Simulation summary

When an O atom (bonded to 1 In, 1 Ga and 2 Zn; 3.70 Å from the defect) at interstitial H (charge -1; as H on metal; nearest metals Zn at 1.7 Å, In at 1.9 Å, Zn at 2.4 Å, In at 3.1 Å and Ga at 3.5 Å) in amorphous InGaZnO4 is calculated with DFT (r2SCAN) (remark: such values missed their lab check; a learned potential made the glass; usually not the lowest form at this charge), the ¹⁷O C_Q is -1.28 MHz and the EFG tensor asymmetry is 0.25.